DFT results

Calculations on La4CuIn3 in Pmm2, No. 25 (+1% uniaxial strain along [010]) with DFT (PBEsol) yield an electronic DOS in a window of about ±0.2 eV centered on the Fermi energy of 1.026 states/eV per atom, a strain energy of 0.218 meV/atom and a uniaxial stress σ (positive in tension) of 0.268 GPa. With BLYP, we obtain for SrZnPdGe2 in I-4m2 (on the lattice of SrMgPdGe2) an electronic DOS in a window of about ±0.2 eV centered on the Fermi energy of 0.419 states/eV per atom. Calculations on PtTa2S3Se3 in P3m1 with r²SCAN+rVV10 yield an electronic DOS in a window of about ±0.2 eV centered on the Fermi energy of 0.429 states/eV per atom. With DFT (r2SCAN), we obtain for PdSn2 in Pnnm, No. 58 an electronic DOS in a window of about ±0.2 eV centered on the Fermi energy of 0.410 states/eV per atom. Calculations on IrRhIn2 in Fm-3m, No. 225 with M06-SX yield an electronic DOS in a window of about ±0.2 eV centered on the Fermi energy of 0.279 states/eV per atom and a mean carrier speed at the Fermi energy of 8.288 10⁵ m/s. With DFT (LDA), we obtain for ZrTiZn in I4mm an electronic DOS in a window of about ±0.2 eV centered on the Fermi energy of 1.160 states/eV per atom and a mean carrier speed at the Fermi energy of 2.803 10⁵ m/s. Calculations on MgZn2Sb2 in P-3m1 with MS2 yield an electronic DOS in a window of about ±0.2 eV centered on the Fermi energy of 0.175 states/eV per atom. With r²SCAN-L, we obtain for TiCoSi in P63mc, No. 186 an electronic DOS in a window of about ±0.2 eV centered on the Fermi energy of 0.888 states/eV per atom.